Calculated properties

Calculations on IrGa2 (Fm-3m) with SevenNet-0 (machine-learned potential) yield a minimum optical phonon frequency ω_min at the Γ point (imaginary modes negative) of 142.6 cm⁻¹.